DFT results

According to r2SCAN ΔSCF, a Zn atom (with a share of the trapped electrons; neighbours O at 1.97, 2.26, 2.29 and 2.47 Å; nearest metal In at 2.60 Å; 1.82 Å from the defect) at an O vacancy (charge 0; the missing O was bonded to 2 In, 1 Ga and 1 Zn; nearest metals Zn at 1.8 Å, In at 1.9 Å, In at 2.7 Å, Ga at 3.3 Å and Ga at 3.5 Å) in InGaZnO<sub>4</sub> quenched into the amorphous state at 270 K ps⁻¹ (remark: not checked against measurements; a learned potential made the glass; includes a lasting rearrangement of the glass) has a core-level Zn 2p binding-energy shift (relative to its element's mean in the defect-free film) of 0.26 eV.